Calculated properties

Crystal	Space group	Case	Theory	Remark	E_form [eV]
ordered AlP0.5As0.5	C2	neutral Vac_Al (next to 2 As and 2 P), 36-atom cell, from the pure elements	DFT-r2SCAN	doubtful: the cell, or its vacuum, may be too small for this result	4.42